Calculated properties

Compound & Space group & System & Functional & Remark & Result \\
\hline
alpha-Al$_2$O$_3$ & - & Al-site Mo (MoAl), spin state with total moment 1 μB for defect charge +2 and 2 μB for defect charge +1 & HISS & this method missed its lab check & (2+/+) double donor level above the valence band 2.59 eV; (2+/+) double donor level below the conduction band 6.85 eV \\
amorphous In-Zn mixed oxide with a molar In-to-Zn ratio of 2:1 & - & O atom (bonded to 2 In and 2 Zn; 2.98 Å from the defect) at interstitial H (charge -1; as a hydroxyl; nearest metals Zn at 2.3 Å, In at 2.5 Å, In at 2.7 Å, In at 2.8 Å and In at 2.9 Å) & HSE06 on r2SCAN geometries & such values missed their lab check; a learned potential made the glass; it may ionize in a larger cell; metals trap two of the electrons, and in HSE06 such forms are almost never as stable as charge +1 & C_Q(¹⁷O) -1.36 MHz \\
reaction Al(acac)(CH3)* → Al(acac)* + CH3* on Al/Cu-terminated η2-CuAl(001) (axes b < c < a) & - & acac: acetylacetonate & rev-vdW-DF2 & the barrier may be too low, as DFT didn't follow the whole path; a much lower path may exist & r(Al···C) of the scissile bond in the transition structure 2.72 Å; rigid-slab imaginary frequency at the first-order saddle point, given as a positive number 75 cm-1; net Bader charge of the adsorbate at the transition state -0.77 e; ZPE correction to E$_a$,fwd -0.03 eV \\
Cu & Fm$\bar{3}$m & adsorbed atomic I on the (100) surface, unreconstructed vicinal (9 $\bar{1}$ 1) surface, steps along [011], terrace width 11.4 Å, one I per 7.6 Å of step length, I at a step site, bound to 2 step-edge and 2 terrace Cu atoms & GGA-PBEsol & not checked against measurements & energy relative to the most stable terrace site -0.04 eV \\
TaB$_2$ & P6/mmm & vacancy-mediated Sb diffusion, substitutional on the Ta site, paired with V_Ta & r²SCAN & not checked against measurements; the ideal crystal is unstable in this method & solute–vacancy binding enthalpy at 0 K (positive when the pair is bound) 0.52 eV \\
Si & Fd-3m & Ta on Si's site at the Frank partial of interstitial type, Burgers vector 1/3⟨111⟩, line along ⟨110⟩, fault plane (111), core structure: 5/7 ring, with every atom fourfold, one defect per 15.4 Å of line & HSE06 on r2SCAN geometries & the same calculation in r2SCAN missed its lab check & defect–dislocation interaction energy at defect charge q = 0, with attraction counted as positive 2.15 eV; defect–dislocation interaction energy at defect charge q = +1, with attraction counted as positive 2.08 eV \\
a-In–Ga–Zn–O with cation ratio In:Ga:Zn = 1:3:6 & - & Zn atom (bonded to 4 O; 3.90 Å from the defect) at an O vacancy with one H 2.3 Å away (charge -1; as H on metal; the missing O was bonded to 1 Ga and 3 Zn; the metals nearest to the vacant site are Ga at 1.5 Å, Zn at 1.7 Å, Zn at 1.7 Å, Zn at 2.6 Å and In at 3.4 Å) & LAK on r2SCAN geometries & such values missed their lab check; a learned potential made the glass; metals trap two of the electrons, and in HSE06 such forms are almost never as stable as charge +1 & ⁶⁷Zn quadrupolar coupling constant C_Q 20.8 MHz \\
free-standing (011) slab of nonpolar orthorhombic (Pbcn) ZrO$_2$ with 12 cation layers & - & Miller indices referred to a 5.0 × 5.6 × 5.2 Å cell, clean surface & r2SCAN+rVV10 & not checked against measurements; the Pbcn crystal isn't quite a minimum; it may have no barrier to the lower form; only metastable & surface stress component parallel to the 5.03 Å lattice vector (positive = tensile) 0.59 N/m; tension-positive surface stress at right angles to the cell's 5.03 Å side -0.89 N/m; magnitude of the surface shear stress along the 5.03 Å cell edge 0.29 N/m \\
Ni₁ on bare wurtzite ZnO(10$\bar{1}$0) & - & - & transition-state theory on rev-vdW-DF2 with r2SCAN+rVV10's prefactor & the same calculation in r2SCAN+rVV10 missed its lab check on barriers; the adatom is metastable, as it's lower once it enters or rearranges the surface; assumes that the spin changes freely along the path & single-path hopping rate in the most favorable direction at 25 °C 630000 s⁻¹; single-path hopping rate in the most favorable direction at 100 °C 1.5e+07 s⁻¹; single-path hopping rate in the most favorable direction at 250 °C 5.4e+08 s⁻¹; single-path hopping rate in the most favorable direction at 400 °C 4e+09 s⁻¹ \\
restructured C54 TiSi$_2$(001) with 11.5 N nm⁻² adsorbed on the initially bare surface & - & removal of one surface atom as Ti(g), 1.57 nm² slab cell & RPBE//r2SCAN+rVV10 & not checked against measurements; a rebuilt layer, which a real surface needn't reach; an upper bound & removal energy of the most easily removed site found, with surface species providing any ligands 6.15 eV \\
the reaction Ru(dmpd)2(g) + 8 O3(g) → Ru(s) + 10 CO2(g) + 4 CO(g) + 11 H2(g) & - & dmpd: 2,4-dimethylpentadienyl & RPBE//rev-vdW-DF2 & this method missed its lab check, putting depositions too far uphill & ZPE-uncorrected reaction energy (electronic energies only) -53.67 eV; reaction free energy ΔG(T = 200 °C, p$_i$ = 1 bar for each gas) -65.70 eV; reaction free energy ΔG(T = 300 °C, p$_i$ = 1 bar for each gas) -67.82 eV; reaction free energy ΔG(T = 400 °C, p$_i$ = 1 bar for each gas) -69.94 eV \\
CH$_3$C(O)CHC(CH$_2$)O* on Ir(100) & - & - & rev-vdW-DF2 & - & adsorbate net charge from Bader charge analysis -0.93 e; ΔΦ$_{ads}$ at an area of 1.19 nm² per adsorbate -0.86 eV; maximum harmonic vibrational wavenumber of the adsorbate 3087 cm-1 \\
monoclinic HfO$_2$ & P2$_1$/c & Hf-site vanadium, charge +2, spin 1/2, about C1 symmetry, nucleus: Hf with 7 O at 2.01 to 2.29 Å, 2.14 Å from the atom with the most spin & HSE & hardly checked against measurements for such a metal; a lower, rearranged state exists; the isotropic part lacks core polarization & A$_{iso}$(¹⁷⁷Hf) -18.2 MHz; dipolar ¹⁷⁷Hf hyperfine coupling constant T (A∥ = a$_{iso}$ + 2T) -0.73 MHz \\
amorphous HfO$_2$ on an amorphous InGa$_3$Zn$_2$O$_8$ substrate & - & Hf atom (bonded to 7 O at 2.00 to 2.44 Å; 3.0 Å from the defect's centre; 3.1 Å into the amorphous HfO2 from the interface) at an O vacancy (charge +2; 1.1 Å into the amorphous HfO2 from the interface) in a stack & PBEsol ΔSCF on HSE06 geometries & atoms' shifts narrowly missed their lab check; one small model of the interface; includes a wider rearrangement of the stack; the frozen core made Hf's shifts 21% too large in test molecules & ΔE$_B$(Hf 4f) relative to the same atom in the defect-free system 0.46 eV; contribution of initial-state effects to the hafnium 4f XPS shift compared with the same atom without the defect 0.49 eV; final-state contribution to the Hf 4f core-level shift relative to the same atom without the defect -0.03 eV \\
Si-rich hydrogenated amorphous silicon nitride (a-SiN:H, 13 at.% H, Si$_{52}$N$_{56}$H$_{16}$ supercell) & - & reaction Si-H + HBr → Si-Br + H2 of one molecule with one Si-H bond, at one 1.48 Å bond picked as typical, with the attacked Si bonded to 1 H, 2 N and 1 Si, and the leaving H to 1 Si, before the molecule comes & r2SCAN+rVV10 & the glass is a bond-switching model & Bader effective charge of the Si being attacked 1.90 e; AIM charge on the departing hydrogen atom -0.66 e \\
Al(CH3)Cl2* dissociation to AlCl2* + CH3* on Ni2Al3(10-11)-Al & - & - & r2SCAN+rVV10//rev-vdW-DF2 & this method puts whole depositions too far uphill & reaction energy with each species adsorbed separately 0.42 eV \\